First-principles data

At the r2SCAN+rVV10 level, a-Si–Zn–O (24.5 at.% Si, 13.2 at.% Zn and 62.3 at.% O) (remark: a learned potential made the glass; this method failed its lab check; its conductivities tend to be low) shows a Allen-Feldman thermal conductivity (600 K) of 0.865 W/(m K).
According to r2SCAN+rVV10, amorphous Sb15Se85 (remark: a learned potential made the glass; this method failed its lab check; its conductivities tend to be low) has a Allen-Feldman thermal conductivity (100 K) of 0.125 W/(m K), a Allen-Feldman thermal conductivity (150 K) of 0.131 W/(m K), a Allen-Feldman thermal conductivity (200 K) of 0.133 W/(m K), a Allen-Feldman thermal conductivity (250 K) of 0.134 W/(m K), a Allen-Feldman thermal conductivity (400 K) of 0.135 W/(m K) and a Allen-Feldman thermal conductivity (500 K) of 0.135 W/(m K).